[GGA-PBE] monoclinic CsLiH₄SO₅ [Cm] (remark: without LO-TO splitting): maximum zone-center phonon frequency (no LO-TO splitting) = 3295 1/cm
[MACE-MPA-0 (machine-learned potential)] trigonal InGa₅N₅Sb [P3m1]: ΔHf = -0.2 eV atom⁻¹
[LDA] tetragonal PbZnTe₂ [P4̄m2], on the lattice of HgZnTe2: computed Eg = 0.0 eV
[SevenNet-0 (machine-learned potential)] orthorhombic ordered Ta₀.₂₅Nb₀.₇₅O₂ [Pmmm], +2% biaxial strain in the (010) plane: strain energy Es = 13.10 meV/atom, average in-plane stress (tensile positive) = 8.263 GPa
[PET-OMat-S (machine-learned potential)] trigonal Mg₄CdSnO₆ [P3̄m1] (remark: without LO-TO splitting): maximum zone-center phonon frequency (no LO-TO splitting) = 576 1/cm
[GGA-PBE] cubic PdAu [Pm3̄m]: ΔHf = -0.1 eV atom⁻¹
[GGA-PBE] Ba2ZrTiO6 [P4/mmm], +1.2% uniaxial strain along [110] (remark: doubtful): harmonic average of the effective mass of holes over crystal directions = 1.270 m_0
[RPBE] rhombohedral MgSnCSe [R3m], -2.4% uniaxial strain along [11-20], other dimensions held: strain energy Es = 3.664 meV/atom, uniaxial normal stress (compression negative) = -2.132 GPa